DFT results

[PBEsol] NiTa2O6 in P42/mnm, In substituting for Ta, 1 in 8: net spin magnetization integrated over the cell = 6 Bohr magnetons, largest single-site spin moment (m_max) = 1.514 Bohr magnetons
[RS-DDH] Fr2HCl in R-3m, neutral Fr vacancy, 28-atom cell: net spin magnetization integrated over the cell = 1 Bohr magnetons, largest single-site spin moment (m_max) = 0.125 Bohr magnetons
[AM05+U] orthorhombic VZnO₃ in Cmcm, No. 63, chlorine dopant on an oxygen site (4-fold site), 1 in 18: net spin magnetization integrated over the cell = 6.999 Bohr magnetons, largest single-site spin moment (m_max) = 1.604 Bohr magnetons
[PBEsol] zinc-blende mercuric selenide in F4̄3m, No. 216, tin dopant on a selenium site, 12.5% Sn (remark: doubtful): net spin magnetization integrated over the cell = 0.305 Bohr magnetons, largest single-site spin moment (m_max) = 0.053 Bohr magnetons